Compound, Space group, System, Method, Remark, Result
Ni3Cu4, C2/m, "(100) surface, 10.8 Å film", r2SCAN, -, avg. NN distance r_NN 2.376 Å; geometric slab thickness excluding atomic radii 9.861 Å; smallest interatomic separation 2.275 Å
RbK2Cl3, Immm, "(010) surface, 12.7 Å film", r2SCAN, -, avg. NN distance r_NN 3.165 Å; geometric slab thickness excluding atomic radii 9.801 Å; smallest interatomic separation 3.143 Å
Ba2LaRh, P4/nmm, "(101) surface, 4.0 Å film", r2SCAN, -, avg. NN distance r_NN 3.053 Å; geometric slab thickness excluding atomic radii 2.741 Å; smallest interatomic separation 2.674 Å
Ta8Nb3(1 1 0) slab, C2/m, 4.4 Å thick film, r2SCAN, -, avg. NN distance r_NN 2.630 Å; geometric slab thickness excluding atomic radii 3.219 Å; smallest interatomic separation 2.582 Å
Ag3Cu(0 0 1) slab, P4/nmm, 15.3 Å thick film, r2SCAN, -, avg. NN distance r_NN 2.720 Å; geometric slab thickness excluding atomic radii 13.19 Å; smallest interatomic separation 2.458 Å
ScIrGa(10-10) slab, P-62m, 6.1 Å thick film, r2SCAN, -, avg. NN distance r_NN 2.573 Å; geometric slab thickness excluding atomic radii 4.460 Å; smallest interatomic separation 2.509 Å
scheelite SrWO4(1 0 1) slab, I41/a, 4.9 Å thick film, HSE06, -, avg. NN distance r_NN 1.876 Å; geometric slab thickness excluding atomic radii 4.410 Å; smallest interatomic separation 1.757 Å
CuPS, Pnma, "(010) surface, 7.1 Å film", r2SCAN, -, avg. NN distance r_NN 2.161 Å; geometric slab thickness excluding atomic radii 5.620 Å; smallest interatomic separation 2.094 Å
MnPd4(0 0 1) slab, I4/m, 3.9 Å thick film, PBEsol, not the ground state, avg. NN distance r_NN 2.602 Å; geometric slab thickness excluding atomic radii 1.916 Å; smallest interatomic separation 2.602 Å
Sc2AgGa2(1 0 0) slab, P4/mbm, 10.1 Å thick film, r2SCAN, -, avg. NN distance r_NN 2.699 Å; geometric slab thickness excluding atomic radii 8.961 Å; smallest interatomic separation 2.526 Å
ZrSnTe2S2, -, sheet, r2SCAN, -, avg. NN distance r_NN 2.693 Å; height difference Δz between the highest and lowest atoms 3.795 Å; lattice parameter a 3.793 Å; b-axis length 6.774 Å; average distance from Te to its 3 nearest neighbors 2.924 Å; average distance from S to its 3 nearest neighbors 2.606 Å
CaYPt2(1 1 0) slab, Fm-3m, 12.1 Å thick film, r2SCAN, -, avg. NN distance r_NN 2.902 Å; geometric slab thickness excluding atomic radii 10.26 Å; smallest interatomic separation 2.837 Å
AgBiF4(1 0 1) slab, P4/mmm, 9.8 Å thick film, HSE06, -, avg. NN distance r_NN 2.346 Å; geometric slab thickness excluding atomic radii 8.322 Å; smallest interatomic separation 2.208 Å
NdRu2Ge2(1 0 0) slab, I4/mmm, 4.2 Å thick film, r2SCAN, -, avg. NN distance r_NN 2.556 Å; geometric slab thickness excluding atomic radii 2.860 Å; smallest interatomic separation 2.500 Å
V3B4(0 1 0) slab, Immm, 6.0 Å thick film, r2SCAN, -, avg. NN distance r_NN 1.922 Å; geometric slab thickness excluding atomic radii 4.632 Å; smallest interatomic separation 1.704 Å
Ca2Pd2Au3, C2/m, "(001) surface, 19.2 Å film", r2SCAN, -, avg. NN distance r_NN 2.753 Å; geometric slab thickness excluding atomic radii 18.46 Å; smallest interatomic separation 2.701 Å
Ca2SnSe4, Pbam, "(010) surface, 5.8 Å film", HSE06, -, avg. NN distance r_NN 2.734 Å; geometric slab thickness excluding atomic radii 4.743 Å; smallest interatomic separation 2.622 Å
Fe2Co3Ni2, R3m, "(11-20) surface, 6.2 Å film", r2SCAN, -, avg. NN distance r_NN 2.364 Å; geometric slab thickness excluding atomic radii 5.257 Å; smallest interatomic separation 2.288 Å
ordered Hg0.2Zn0.8S0.8Se0.2(1 0 0) slab, Imm2, 7.8 Å thick film, r2SCAN, -, avg. NN distance r_NN 2.319 Å; geometric slab thickness excluding atomic radii 6.508 Å; smallest interatomic separation 2.273 Å
Ti2N(10-11) slab, P-31m, 9.7 Å thick film, r2SCAN, -, avg. NN distance r_NN 2.027 Å; geometric slab thickness excluding atomic radii 8.835 Å; smallest interatomic separation 1.946 Å
LiMgBN2(1 0 0) slab, I-4m2, 15.1 Å thick film, HSE06, -, avg. NN distance r_NN 1.618 Å; geometric slab thickness excluding atomic radii 13.31 Å; smallest interatomic separation 1.316 Å
Sm2Mo2C3(1 1 0) slab, C2/m, 9.8 Å thick film, PBEsol, -, avg. NN distance r_NN 2.139 Å; geometric slab thickness excluding atomic radii 8.946 Å; smallest interatomic separation 1.916 Å
NbNi8, -, "film, in (100) orientation,, approx. thickness: 11 Å, orientation: {110} (parent cubic basis), substitution: Pd for outermost Ni", PBEsol, -, avg. NN distance r_NN 2.459 Å; height difference Δz between the highest and lowest atoms 10.39 Å; minimum distance d_min from a substitution site to any atom in the rest of the slab 2.562 Å
LiO2(0 0 1) slab, Pbca, 3.7 Å thick film, r2SCAN, -, avg. NN distance r_NN 1.557 Å; geometric slab thickness excluding atomic radii 2.519 Å; smallest interatomic separation 1.350 Å
Gd2SCl4(0 0 1) slab, C2/c, 6.8 Å thick film, PBEsol, -, avg. NN distance r_NN 2.612 Å; geometric slab thickness excluding atomic radii 6.042 Å; smallest interatomic separation 2.512 Å
BiSb3Se6, P21/m, "(010) surface, 8.0 Å film", HSE06, -, avg. NN distance r_NN 2.609 Å; geometric slab thickness excluding atomic radii 7.481 Å; smallest interatomic separation 2.558 Å
Ba2CuO3, Immm, "(100) surface, 9.4 Å film", r2SCAN, -, avg. NN distance r_NN 2.138 Å; geometric slab thickness excluding atomic radii 7.466 Å; smallest interatomic separation 1.923 Å
YScGa(1 0 0) slab, P4/nmm, 12.7 Å thick film, r2SCAN, -, avg. NN distance r_NN 2.897 Å; geometric slab thickness excluding atomic radii 10.72 Å; smallest interatomic separation 2.744 Å
arsenopyrite-type FeAsTe(0 1 0) slab, -, 6.0 Å thick film, HSE06, -, avg. NN distance r_NN 2.387 Å; geometric slab thickness excluding atomic radii 4.896 Å; smallest interatomic separation 2.288 Å
Ta2Pt4Ni3(0 0 1) slab, C2/m, 22.6 Å thick film, r2SCAN, -, avg. NN distance r_NN 2.613 Å; geometric slab thickness excluding atomic radii 21.64 Å; smallest interatomic separation 2.548 Å
KRhF6(11-20) slab, R-3, 7.5 Å thick film, r2SCAN, -, avg. NN distance r_NN 1.973 Å; geometric slab thickness excluding atomic radii 6.588 Å; smallest interatomic separation 1.846 Å
Ti3Se, Cmcm, "(010) surface, 9.4 Å film", r2SCAN, -, avg. NN distance r_NN 2.573 Å; geometric slab thickness excluding atomic radii 8.068 Å; smallest interatomic separation 2.532 Å